First-principles data

HSE06 gives a Ge5Si(11-20) slab (P3m1, trigonal) (hydrogen-terminated film, 4.0 Å thick) an ionisation energy of 5.42 eV.